r2SCAN gives sulvanite-type copper tantalum telluride an electronic permittivity by r2SCAN of 8.86. r2SCAN gives La2MgO4 (I4/mmm) an electronic permittivity by r2SCAN of 4.52. r2SCAN predicts that lead(II) selenate (Pmn2₁, orthorhombic) has an electronic permittivity by r2SCAN of 3.64. r2SCAN predicts that NaBaP (P-62m, hexagonal) has an electronic permittivity by r2SCAN of 7.29. r2SCAN predicts that NbNS (P2₁/m, monoclinic) has an electronic permittivity by r2SCAN of 11.88. r2SCAN predicts that NaInTe₂ (I-42d, tetragonal) has an electronic permittivity by r2SCAN of 5.73. r2SCAN gives Mg₃ScO₃N (P4/mmm, tetragonal) an electronic permittivity by r2SCAN of 4.64. r2SCAN predicts that RbClO₂ (Cmcm, orthorhombic) has an electronic permittivity by r2SCAN of 2.45. r2SCAN predicts that NbS₂ICl (P-1, triclinic) has an electronic permittivity by r2SCAN of 5.64. r2SCAN gives LiLuMgN2 (P3m1) an electronic permittivity by r2SCAN of 5.90. r2SCAN predicts that Ta(TeO3)2Cl (P-1) has an electronic permittivity by r2SCAN of 4.58. r2SCAN predicts that (H₃O)ReO₄ (P4₁, tetragonal) has an electronic permittivity by r2SCAN of 2.80. r2SCAN predicts that BiSb₃O₆ (P1, triclinic) has an electronic permittivity by r2SCAN of 4.93. r2SCAN gives PbBr₂Cl₂ (C2/m, monoclinic) an electronic permittivity by r2SCAN of 4.54. r2SCAN predicts that Na₂Sb₄O₇ (C2/c, monoclinic) has an electronic permittivity by r2SCAN of 3.73. r2SCAN predicts that BaMg₂P₂ (P-3m1, trigonal) has an electronic permittivity by r2SCAN of 7.24.